{"formula": "hafnon (hafnium orthosilicate)", "case": "indium dopant on a hafnium site", "xc": "r2SCAN with HSE06 band edges + a polaron self-interaction correction", "remark": "such peaks were too low in GaN; this method missed its lab check on levels", "emission peak if radiative (electron capture at charge 0) [eV]": 5.02}
{"formula": "tetragonal BTO", "sg": "P4mm", "case": "aluminum dopant on a titanium site", "xc": "r2SCAN with HSE06 band edges + a polaron self-interaction correction", "remark": "the perfect host is probably unstable at 0 K; a charge may not be stable; such peaks were too low in GaN; this method missed its lab check on levels", "emission peak if radiative (electron capture at charge 0) [eV]": 1.80}
{"formula": "2H-WS2", "sg": "P63/mmc", "case": "interstitial Ru", "xc": "r2SCAN+rVV10 with HSE06 band edges", "remark": "a lower state may be missing; such peaks were too low in GaN", "emission peak if radiative (hole capture at charge -1) [eV]": 0.73}
{"formula": "ordered In0.75Al0.25As", "sg": "P-43m", "case": "tantalum dopant on an indium site, ordered alloy", "xc": "r2SCAN+rVV10 with HSE06 band edges", "remark": "such peaks were too low in GaN", "emission peak if radiative (electron capture at charge +2) [eV]": 0.55}
{"formula": "HfO2", "sg": "Pca21", "case": "C on O's site, on the 4a site with 4 Hf + 3 O neighbours at a mean 2.33 Å", "xc": "r2SCAN with HSE06 band edges", "remark": "such peaks were too low in GaN", "emission peak if radiative (hole capture at charge -2) [eV]": 2.15}
{"formula": "4H-silicon carbide", "case": "platinum dopant on a carbon site, at the 2a Wyckoff position with 4 Si nearest neighbours, average distance 1.89 Å", "xc": "r2SCAN with HSE06 band edges", "remark": "such peaks were too low in GaN", "emission peak if radiative (hole capture at charge +1) [eV]": 1.54}
{"formula": "CaF2", "sg": "Fm-3m", "case": "Si on Ca's site", "xc": "r2SCAN with HSE06 band edges", "remark": "such peaks were too low in GaN", "emission peak if radiative (hole capture at charge -1) [eV]": 5.41}
{"formula": "3R-MoS2", "sg": "R3m", "case": "Sn on Mo's site", "xc": "r2SCAN+rVV10 with HSE06 band edges", "remark": "such peaks were too low in GaN", "emission peak if radiative (hole capture at charge -2) [eV]": 0.89}
{"formula": "monoclinic zirconium dioxide", "sg": "P21/c", "case": "gold interstitial", "xc": "r2SCAN with HSE06 band edges", "remark": "a lower state may be missing; the carriers may be the host's own; an unsure finite-size correction; such peaks were too low in GaN", "emission peak if radiative (electron capture at charge +3) [eV]": 1.74}
{"formula": "ordered In0.125Al0.875N", "sg": "Cm", "case": "tungsten interstitial, ordered alloy", "xc": "r2SCAN with HSE06 band edges", "remark": "a lower state may be missing; an unsure finite-size correction; such peaks were too low in GaN", "emission peak if radiative (electron capture at charge +3) [eV]": 1.85}
{"formula": "ordered Sc0.125Al0.875N", "sg": "Cm", "case": "arsenic dopant on a scandium site, ordered alloy", "xc": "r2SCAN with HSE06 band edges", "remark": "such peaks were too low in GaN", "emission peak if radiative (hole capture at charge 0) [eV]": 2.02}
{"formula": "wurtzite zinc(II) oxide", "sg": "P63mc", "case": "cobalt interstitial", "xc": "r2SCAN with HSE06 band edges", "remark": "a lower state may be missing; such peaks were too low in GaN", "emission peak if radiative (hole capture at charge +1) [eV]": 0.65}
{"formula": "cubic STO", "case": "lanthanum dopant on a titanium site", "xc": "r2SCAN with HSE06 band edges", "remark": "such peaks were too low in GaN; this method missed its lab check on levels", "emission peak if radiative (electron capture at charge 0) [eV]": 1.29}
{"formula": "cuprite copper(I) oxide", "case": "hydrogen interstitial", "xc": "r2SCAN with HSE06 band edges", "remark": "such peaks were too low in GaN", "emission peak if radiative (electron capture at charge +1) [eV]": 1.07}
{"formula": "α-silicon nitride", "sg": "P31c", "case": "argon interstitial", "xc": "r2SCAN with HSE06 band edges", "remark": "the carriers may be the host's own; a lower state may be missing; a charge may not be stable; such peaks were too low in GaN", "emission peak if radiative (hole capture at charge -2) [eV]": 3.19}
{"formula": "hexagonal La2O3", "sg": "P-3m1", "case": "vanadium (V, which isn't a vacancy) on La's site", "xc": "r2SCAN with HSE06 band edges", "remark": "such peaks were too low in GaN; this method missed its lab check on levels", "emission peak if radiative (hole capture at charge +1) [eV]": 1.53}
{"formula": "GeSi3", "sg": "P-4m2", "case": "Nb on Ge's site, an ordered alloy", "xc": "r2SCAN with HSE06 band edges", "remark": "a charge may not be stable; such peaks were too low in GaN; this method missed its lab check on levels", "emission peak if radiative (hole capture at charge -1) [eV]": 0.47}
{"formula": "ferroelectric LN", "case": "ruthenium dopant on a niobium site", "xc": "r2SCAN with HSE06 band edges", "remark": "such peaks were too low in GaN", "emission peak if radiative (hole capture at charge -1) [eV]": 2.42}
{"formula": "α-molybdenum ditelluride", "case": "silicon dopant on a tellurium site", "xc": "r2SCAN+rVV10 with HSE06 band edges", "remark": "a lower state may be missing; such peaks were too low in GaN", "emission peak if radiative (hole capture at charge -1) [eV]": 0.63}
{"formula": "monoclinic gallium(III) oxide", "case": "potassium dopant on a gallium site, at the 4i position with 6 O nearest neighbours at 2.00 Å on average", "xc": "r2SCAN with HSE06 band edges + a polaron self-interaction correction", "remark": "a lower state may be missing; such peaks were too low in GaN", "emission peak if radiative (electron capture at charge -1) [eV]": 1.01}
{"formula": "wurtzite BeO", "sg": "P63mc", "case": "Li on Be's site", "xc": "r2SCAN with HSE06 band edges + a polaron self-interaction correction", "remark": "such peaks were too low in GaN; this method missed its lab check on levels", "emission peak if radiative (electron capture at charge 0) [eV]": 6.37}
{"formula": "bixbyite yttria", "case": "platinum interstitial", "xc": "r2SCAN with HSE06 band edges", "remark": "a lower state may be missing; such peaks were too low in GaN", "emission peak if radiative (electron capture at charge +2) [eV]": 1.36}
{"formula": "YAl3N4", "sg": "Cm", "case": "cobalt dopant on an yttrium site, ordered alloy", "xc": "r2SCAN with HSE06 band edges", "remark": "such peaks were too low in GaN; this method missed its lab check on levels", "emission peak if radiative (hole capture at charge -1) [eV]": 1.83}
{"formula": "ordered Hf0.5Zr0.5O2", "sg": "Cmmm", "case": "phosphorus dopant on an oxygen site, site 4g, first coordination shell of 1 Hf and 2 Zr, d_avg = 2.10 Å", "xc": "r2SCAN with HSE06 band edges", "remark": "such peaks were too low in GaN; this method missed its lab check on levels", "emission peak if radiative (hole capture at charge -1) [eV]": 1.73}
{"formula": "LiNbO3-type lithium tantalate", "case": "nitrogen dopant on an oxygen site", "xc": "r2SCAN with HSE06 band edges", "remark": "such peaks were too low in GaN; this method missed its lab check on levels", "emission peak if radiative (electron capture at charge 0) [eV]": 1.97}
{"formula": "wurtzite AlN", "sg": "P63mc", "case": "B on N's site", "xc": "r2SCAN with HSE06 band edges", "remark": "such peaks were too low in GaN", "emission peak if radiative (hole capture at charge -1) [eV]": 2.26}
{"formula": "α-Al2O3", "sg": "R-3c", "case": "Cu on Al's site", "xc": "r2SCAN with HSE06 band edges", "remark": "such peaks were too low in GaN; this method missed its lab check on levels", "emission peak if radiative (electron capture at charge 0) [eV]": 3.87}
{"formula": "zinc-blende aluminium phosphide", "sg": "F-43m", "case": "nickel dopant on an aluminum site", "xc": "r2SCAN with HSE06 band edges", "remark": "such peaks were too low in GaN; this method missed its lab check on levels", "emission peak if radiative (hole capture at charge -1) [eV]": 0.95}
{"formula": "MgO (magnesia)", "sg": "Fm-3m", "case": "copper dopant on a magnesium site", "xc": "r2SCAN with HSE06 band edges", "remark": "such peaks were too low in GaN; this method missed its lab check on levels", "emission peak if radiative (hole capture at charge -1) [eV]": 2.61}
{"formula": "trigonal yttrium oxyfluoride", "case": "nitrogen interstitial", "xc": "r2SCAN with HSE06 band edges", "remark": "a lower state may be missing; the guest may have taken a host atom's site; such peaks were too low in GaN", "emission peak if radiative (hole capture at charge -3) [eV]": 2.41}
{"formula": "hexagonal cadmium sulphide", "case": "germanium dopant on a cadmium site", "xc": "r2SCAN+rVV10 with HSE06 band edges", "remark": "a charge may not be stable; such peaks were too low in GaN", "emission peak if radiative (hole capture at charge +1) [eV]": 0.59}
{"formula": "rutile titania", "case": "manganese interstitial", "xc": "r2SCAN with HSE06 band edges", "remark": "a lower state may be missing; such peaks were too low in GaN", "emission peak if radiative (hole capture at charge +3) [eV]": 1.11}